rev-vdW-DF2 gives CH3CH(CH3)CH3 adspecies on the Si termination of tetragonal WSi2(112) an adsorption zero-point energy difference, adsorbed minus free state of 0.01 eV, an adsorbate net charge from Bader charge analysis of -0.05 e, an adsorption-induced work function shift Δφ for a surface area of 1.24 nm² per adsorbate of -0.05 eV and a highest harmonic wavenumber of the adsorbate of 2991 1/cm.
rev-vdW-DF2 predicts that Hf/N-terminated HfN(100) with adsorbed CH3CH(CH3)CH3 (remark: the program warned about an electronic state) has an adsorption zero-point energy difference, adsorbed minus free state of 0.01 eV, an adsorbate net charge from Bader charge analysis of -0.09 e, an adsorption-induced work function shift Δφ for a surface area of 1.03 nm² per adsorbate of -0.36 eV and a highest harmonic wavenumber of the adsorbate of 3006 1/cm.
rev-vdW-DF2 gives TiI3 adsorbed on Si-terminated C54-TiSi2(111) an adsorption zero-point energy difference, adsorbed minus free state of 0.01 eV, an adsorbate net charge from Bader charge analysis of -0.18 e, an adsorption-induced work function shift Δφ for a surface area of 1.36 nm² per adsorbate of 0.10 eV and a highest harmonic wavenumber of the adsorbate of 206 1/cm.
rev-vdW-DF2 predicts that AlHBr2 adsorbed on W(110) (remark: some starts fell apart, so it may be short-lived) has an adsorption zero-point energy difference, adsorbed minus free state of 0.03 eV, an adsorbate net charge from Bader charge analysis of -0.17 e, an adsorption-induced work function shift Δφ for a surface area of 1.14 nm² per adsorbate of -0.08 eV and a highest harmonic wavenumber of the adsorbate of 1510 1/cm.
rev-vdW-DF2 gives POF3 adsorbed on Ir(111) an adsorption zero-point energy difference, adsorbed minus free state of -0.01 eV, an adsorbate net charge from Bader charge analysis of -0.59 e, an adsorption-induced work function shift Δφ for a surface area of 1.03 nm² per adsorbate of 0.46 eV and a highest harmonic wavenumber of the adsorbate of 852 1/cm.
rev-vdW-DF2 predicts that MoI4 on the (321) surface of molybdenum (remark: some starts fell apart, so it may be short-lived) has an adsorption zero-point energy difference, adsorbed minus free state of 0.01 eV, an adsorbate net charge from Bader charge analysis of -1.16 e, an adsorption-induced work function shift Δφ for a surface area of 1.11 nm² per adsorbate of -0.21 eV and a highest harmonic wavenumber of the adsorbate of 177 1/cm.
rev-vdW-DF2 predicts that HI adsorption on Si-terminated MnP-type RhSi(011), axes ordered b < a < c (remark: some starts fell apart, so it may be short-lived) has an adsorption zero-point energy difference, adsorbed minus free state of 0.03 eV, an adsorbate net charge from Bader charge analysis of 0.05 e, an adsorption-induced work function shift Δφ for a surface area of 1.58 nm² per adsorbate of -0.21 eV and a highest harmonic wavenumber of the adsorbate of 1959 1/cm.
rev-vdW-DF2 gives CH3OH adsorption on Ni-terminated δ-Ni2Si(100), axes ordered b < a < c an adsorption zero-point energy difference, adsorbed minus free state of 0.06 eV, an adsorbate net charge from Bader charge analysis of 0.05 e, an adsorption-induced work function shift Δφ for a surface area of 1.05 nm² per adsorbate of -0.83 eV and a highest harmonic wavenumber of the adsorbate of 3635 1/cm.
rev-vdW-DF2 gives CH3C(CH2)CH3 on Mo/N-terminated β-Mo2N(001) an adsorption zero-point energy difference, adsorbed minus free state of -0.02 eV, an adsorbate net charge from Bader charge analysis of -0.43 e, an adsorption-induced work function shift Δφ for a surface area of 1.08 nm² per adsorbate of -0.41 eV and a highest harmonic wavenumber of the adsorbate of 3068 1/cm.
rev-vdW-DF2 gives Si3H8 adsorbed on Si-terminated ZrSi2(021) (axes c < a < b) (remark: a pose with a barely broken bond is lower; some starts fell apart, so it may be short-lived) an adsorption zero-point energy difference, adsorbed minus free state of 0.02 eV, an adsorbate net charge from Bader charge analysis of -0.17 e, an adsorption-induced work function shift Δφ for a surface area of 0.92 nm² per adsorbate of -0.42 eV and a highest harmonic wavenumber of the adsorbate of 2162 1/cm.
rev-vdW-DF2 gives Al/Ni-terminated NiAl(110) with adsorbed Ni(CO)4 an adsorption zero-point energy difference, adsorbed minus free state of -0.01 eV, an adsorbate net charge from Bader charge analysis of -0.71 e, an adsorption-induced work function shift Δφ for a surface area of 0.94 nm² per adsorbate of -0.25 eV and a highest harmonic wavenumber of the adsorbate of 2067 1/cm.
rev-vdW-DF2 predicts that Ni/Si-terminated NiSi(111) with adsorbed CH3CH(CH3)NCCH2 has an adsorption zero-point energy difference, adsorbed minus free state of 0.08 eV, an adsorbate net charge from Bader charge analysis of -1.63 e, an adsorption-induced work function shift Δφ for a surface area of 1.16 nm² per adsorbate of -0.77 eV and a highest harmonic wavenumber of the adsorbate of 3053 1/cm.